Simulation summary

vdW-DF-C09 gives Co2 Mg3 Sc1 Y1 (C2/m) (remark: doubtful: it includes the strain energy of another functional's geometry) an excess enthalpy over a mechanical mixture of Cmmm Mg$_3$Y$_2$Co$_2$ and Cmmm Mg$_3$Sc$_2$Co$_2$ of 13.30 meV per atom.